DFT results

With PBEsol, we obtain for CaCl2-type calcium dibromide [Pnnm] (-2.4% (100) biaxial strain) a longest distance from Ca to its first shell of neighbours of 2.885 Å and a strain normal to the (100) plane of 2.720 %. With PBEsol, we obtain for CaMgAsI [Pmm2] (+3% (001) biaxial strain) a longest distance from Ca to its first shell of neighbours of 3.129 Å and a strain normal to the (001) plane of -4.475 %.